Calculated properties

formula, case, functional, remark, result
gas-phase reaction YMeCl2 → YCl2 + Me, -, a collision-limit estimate on r2SCAN-D4//PBE0-D3(BJ), not checked against measurements, upper bound on log10(k∞/s⁻¹) at 200 °C -12.4; upper bound on log10(k∞/s⁻¹) at 300 °C -7.3; upper bound on log10(k∞/s⁻¹) at 400 °C -3.7
gas-phase reaction MgCp(OSiMe3) → MgCp + OSiMe3, -, a collision-limit estimate on r2SCAN-D4//PBE0-D3(BJ), not checked against measurements, upper bound on log10(k∞/s⁻¹) at 200 °C -32.6; upper bound on log10(k∞/s⁻¹) at 300 °C -23.7; upper bound on log10(k∞/s⁻¹) at 400 °C -17.4
gas-phase reaction InCl2(Me-amd) → InCl2 + Me-amd, "Me-amd: N,N'-dimethylacetamidinato", a collision-limit estimate on CCSD(T)//PBE0-D3(BJ), not checked against measurements; the program warned about an electronic state, upper bound on log10(k∞/s⁻¹) at 200 °C -18.4; upper bound on log10(k∞/s⁻¹) at 300 °C -11.6; upper bound on log10(k∞/s⁻¹) at 400 °C -6.9
gas-phase reaction Hf(NMe2)3(acac) → Hf(NMe2)2(acac) + NMe2, acac: acetylacetonato, a collision-limit estimate on ωB97M-V//PBE0-D3(BJ), not checked against measurements, upper bound on log10(k∞/s⁻¹) at 200 °C -14.0; upper bound on log10(k∞/s⁻¹) at 300 °C -8.0; upper bound on log10(k∞/s⁻¹) at 400 °C -3.8
gas-phase reaction VCl3(NCO) → VCl3 + NCO, -, a collision-limit estimate on CCSD(T)//PBE0-D3(BJ), not checked against measurements; the program warned about an electronic state, upper bound on log10(k∞/s⁻¹) at 200 °C -16.9; upper bound on log10(k∞/s⁻¹) at 300 °C -10.7; upper bound on log10(k∞/s⁻¹) at 400 °C -6.4
the gas-phase reaction AlMeCl2(PH3) → AlMeCl2 + PH3, -, a collision-limit estimate on ωB97M-V//PBE0-D3(BJ), not checked against measurements, upper bound on log10(k∞/s⁻¹) at 200 °C 11.3; upper bound on log10(k∞/s⁻¹) at 300 °C 12.3; upper bound on log10(k∞/s⁻¹) at 400 °C 13.1
gas-phase reaction Pt(CO)3(PH3) → Pt(CO)2(PH3) + CO, -, a collision-limit estimate on PBE0-D3(BJ), not checked against measurements, upper bound on log10(k∞/s⁻¹) at 200 °C 10.2; upper bound on log10(k∞/s⁻¹) at 300 °C 11.6; upper bound on log10(k∞/s⁻¹) at 400 °C 12.6
gas-phase reaction Al(GeH3)Cl2 → AlCl2 + GeH3, -, a collision-limit estimate on ωB97M-V//PBE0-D3(BJ), not checked against measurements, upper bound on log10(k∞/s⁻¹) at 200 °C -14.1; upper bound on log10(k∞/s⁻¹) at 300 °C -8.5; upper bound on log10(k∞/s⁻¹) at 400 °C -4.7
the gas-phase reaction Pt(PF3)4 → Pt(PF3)3 + PF3, -, a collision-limit estimate on ωB97M-V//PBE0-D3(BJ), not checked against measurements, upper bound on log10(k∞/s⁻¹) at 200 °C 7.9; upper bound on log10(k∞/s⁻¹) at 300 °C 10.1; upper bound on log10(k∞/s⁻¹) at 400 °C 11.7
gas-phase reaction [Zn(SiH3)2]2 → 2 Zn(SiH3)2, -, a collision-limit estimate on CCSD(T)//PBE0-D3(BJ), not checked against measurements; at the collision or kT/h limit, upper bound on log10(k∞/s⁻¹) at 300 °C 13.1
gas-phase reaction AlCl2(Me-amd) → AlCl2 + Me-amd, "Me-amd: N,N'-dimethylacetamidinato", a collision-limit estimate on CCSD(T)//PBE0-D3(BJ), not checked against measurements; the program warned about an electronic state, upper bound on log10(k∞/s⁻¹) at 200 °C -37.2; upper bound on log10(k∞/s⁻¹) at 300 °C -27.1; upper bound on log10(k∞/s⁻¹) at 400 °C -20.1
gas-phase reaction GaMe2(CF3) → GaMe2 + CF3, -, a collision-limit estimate on ωB97M(2)//PBE0-D3(BJ), not checked against measurements, upper bound on log10(k∞/s⁻¹) at 200 °C -17.3; upper bound on log10(k∞/s⁻¹) at 300 °C -11.1; upper bound on log10(k∞/s⁻¹) at 400 °C -6.7
gas-phase reaction TiF(OMe)3 → TiF(OMe)2 + OMe, -, a collision-limit estimate on CCSD(T)//PBE0-D3(BJ), not checked against measurements, upper bound on log10(k∞/s⁻¹) at 200 °C -25.2; upper bound on log10(k∞/s⁻¹) at 300 °C -17.4; upper bound on log10(k∞/s⁻¹) at 400 °C -11.9
gas-phase reaction Ru(Me-amd)2(CO)2 → Ru(Me-amd)(CO)2 + Me-amd, "Me-amd: N,N'-dimethylacetamidinato", a collision-limit estimate on PBE0-D3(BJ), not checked against measurements, upper bound on log10(k∞/s⁻¹) at 400 °C -0.9
gas-phase reaction AuMe3(CNMe) → AuMe3 + CNMe, CNMe: methyl isocyanide, a collision-limit estimate on PBE0-D3(BJ), not checked against measurements, upper bound on log10(k∞/s⁻¹) at 200 °C 2.2; upper bound on log10(k∞/s⁻¹) at 300 °C 5.0; upper bound on log10(k∞/s⁻¹) at 400 °C 6.9
gas-phase reaction Hf(OMe)3(OiPr) → Hf(OMe)3 + OiPr, -, a collision-limit estimate on ωB97M(2)//PBE0-D3(BJ), not checked against measurements, upper bound on log10(k∞/s⁻¹) at 200 °C -34.9; upper bound on log10(k∞/s⁻¹) at 300 °C -25.3; upper bound on log10(k∞/s⁻¹) at 400 °C -18.5